Calculated properties

Compound; System; Method; Remark; Quadrupole coupling C_Q of ⁶⁷Zn [MHz]
a-In–Ga–Zn–O with cation ratio In:Ga:Zn = 2:1:3; "Zn atom (bonded to 4 O and 1 H; to 5 O without the defect; 1.78 Å from the defect) at an O vacancy with one H 2.6 Å away (charge -1; as H on metal; the missing O was bonded to 3 In and 1 Zn; the metals nearest to the vacant site are In at 1.8 Å, Zn at 2.3 Å, In at 2.3 Å, In at 2.6 Å and Zn at 2.8 Å)"; HSE06 on r²SCAN geometries; "such values missed their lab check; a learned potential made the glass; it may ionize in a larger cell; metals trap two of the electrons, and in HSE06 such forms are almost never as stable as charge +1"; 18.1